1. CoPdNi2 (I-4m2), Ni_Co^0, 32-atom host supercell: HSE06 (remark: doubtful: the cells may be in different spin or electronic states, so their differences needn't come from the stated change) mean density of states in a window of roughly ±0.4 eV centred on E_F 0.345 states/eV per atom, spin polarization ratio near the Fermi energy -47.86 %, net μ_spin per cell 31.84 μ_B, max. atomic spin moment m_s 2.374 μ_B
2. TaVMoC2 (R3m), (11-20) surface, 6.0-Å-thick slab: HISS+SOC (remark: doubtful: it includes the strain energy of another functional's geometry) specific surface energy 3.3 J/m²
3. AlSBr (C2/m), Mg_Al, substitution level 1/12: LDA calculated widest gap in the density of states around E_F 2.837 eV, calculated ε(lowest unoccupied) − ε(highest occupied) 0.039 eV
4. Ta5Rh4Pt (P4/mmm), (101) surface, 8.4-Å-thick slab: HSE06 (remark: doubtful: it includes the strain energy of another functional's geometry) specific surface energy 2.8 J/m²
5. Rb2K2CdP2 (R-3m), (11-20) surface, 14.5-Å-thick slab: r²SCAN+D3(BJ) ionisation energy 2.7 eV
6. CsK3NiO4 (Cm): HSE06 formation energy per atom -1.1 eV atom⁻¹
7. Hf3Zn3N (Fd-3m), Pt substituting for Zn (6-fold site), 1 in 12: r2SCAN cell length a 11.94 Å, doped-site bond distance d_avg, averaged over the 6 nearest neighbours 2.601 Å, relative change in mean atomic volume -0.006 %
8. Ni4S (P-42_1c), (001) surface, 5.0-Å-thick slab: PBEsol specific surface energy 1.7 J/m²
9. Ti3Pt (Pm-3n): vdW-DF-cx mean density of states in a window of roughly ±0.4 eV centred on E_F 1.257 states/eV per atom
10. ScSeS (P2_1), (100) surface, 7.4-Å-thick slab: r2SCAN average nearest-neighbour interatomic distance 2.427 Å, extent of the slab's atomic coordinates along the surface normal 6.300 Å, shortest interatomic distance 2.368 Å
11. Ti5Pd3 (P4/mmm), (110) surface, 4.1-Å-thick slab: HSE06 calculated electronic band gap 0.0 eV
12. BiAs3S6 (P2_1/m): PET-OMAD-S+D3(BJ) (machine-learned potential) volume per atom 20 Å³ per atom
13. Ni2SnSb (P-6m2), (11-20) surface, 9.8-Å-thick slab: HSE06 electron work function 4.7 eV
14. Ba2ZrTiO6 (Fm-3m), Ti_i^0, 40-atom host supercell: r2SCAN (remark: doubtful: the moment doesn't fit the electron count, so bands are partly filled on this k-mesh) net μ_spin per cell 3.111 μ_B, max. atomic spin moment m_s 1.369 μ_B
15. Y2PbTe4 (C2/m): PBEsol bulk modulus B 33 GPa
16. VTaO4 (P2/c): MS-PBEl max. atomic spin moment m_s 1.844 μ_B
17. Ca6Sn2O (P-3m1): rev-vdW-DF2 calculated widest gap in the density of states around E_F 0.297 eV, calculated ε(lowest unoccupied) − ε(highest occupied) 0.029 eV
18. Mg4La2PtAg (Amm2): r²SCAN+SOC (remark: doubtful: it includes the strain energy of another functional's geometry) formation energy per atom -0.5 eV atom⁻¹
19. Zr2NbCo4Ge4 (Imm2): PBEsol bulk modulus B 191 GPa
20. MgLaCuAs2 (P3m1): vdW-DF2 directionally averaged hole effective mass (harmonic mean) 0.342 m_e
21. HgIn2PbCl4 (C2/m), (010) surface, 8.7-Å-thick slab: HSE06 calculated smallest direct gap 2.990 eV
22. HfPdNiAl (P-3m1): r2SCAN cell length a 4.152 Å, unit-cell parameter c 8.331 Å
23. Ga4SiO8 (C2/m), (001) surface, 22.6 Å film: HISS (remark: doubtful: it includes the strain energy of another functional's geometry) specific surface energy 1.6 J/m²
24. Sc9Ga3O2 (P-3m1), Zn_Ga (site 2 of 2), substitution level 1/6: r2SCAN substitution energy E_sub 0.7 eV